Simulation summary

compound	space group	case	method	remark	result	lab value
Al3N2As	Cm	-	optPBE-vdW	-	DOS near EF (about ±0.4 eV) 0.079 states/eV per atom	-
Ge3Si	R3m	-1% biaxial strain in the (0001) plane	PBEsol on HSE06 bands with spin–orbit coupling	doubtful	300 K electron mobility averaged over x, y and z 912.7 cm2/V·s; electron mobility at 300 K averaged over directions in the strained plane 749.1 cm2/V·s; μe at 300 K (⊥ strained plane) 1240 cm2/V·s; Tr(μh)/3 at T = 300 K 4704 cm2/V·s; ⟨μh⟩ in the strained plane (300 K) 6448 cm2/V·s; 300 K hole mobility in the direction normal to the strained plane 1217 cm2/V·s	Si0.25Ge0.75 (alloy, Fd-3m): electron mobility 370 cm²/(V s) (2.9e+16 carriers per cm³)
B2 RuAl	Pm-3m, cubic	-3.6% [001] uniaxial strain, lateral dimensions fixed	LDA	-	DOS near EF (about ±0.2 eV) 0.727 states/eV per atom; average band velocity magnitude at EF 5.985 10⁵ m/s	-
Mo4N3	I4/mmm	-	HSE06	-	DOS near EF (about ±0.2 eV) 0.725 states/eV per atom	-
Be3 Cd1 S3 Se1	Pmm2, orthorhombic	uniaxial strain ∥ [100]: -3%	HSE06	-	calculated minimum direct band gap 3.562 eV; strain energy 6.516 meV/atom; axial stress under uniaxial loading (tensile positive) -4.083 GPa	-
Zr-Au-Al compound ZrAuAl	F-43m, cubic	biaxially strained by +2% in the (001) plane, cell otherwise fixed	HSE06	-	calculated band gap 0.77 eV	-
Mg-Al compound MgAl4	I4/m, tetragonal	-	r2SCAN	-	ρ × λ parallel to the c axis 6.238 10⁻¹⁶ Ω m²	-
Ir-Rh-Al compound IrRh2Al4	Cmmm, orthorhombic	-	LDA	-	DOS near EF (about ±0.2 eV) 0.379 states/eV per atom	-